Simulation summary

- cubic ordered Mg0.125Cd0.875Te (F-43m), bands: hse06, direction: fastest, kelvin: 300, field: 100, length: 50: ensemble Monte Carlo (on r2SCAN's valleys corrected by HSE06) electron v_d,max 1.48 10⁷ cm/s, field E at which electron v_d reaches 90% of v_max 12 kV/cm, field E_p at the maximum of the electron velocity-field characteristic 16 kV/cm, relative decrease in electron velocity between the peak-velocity field and twice that field 32 %, electron drift velocity v_d at E = 100 kV/cm 0.55 10⁷ cm/s, ensemble-averaged electron energy at a field strength of 100 kV/cm 1.158 eV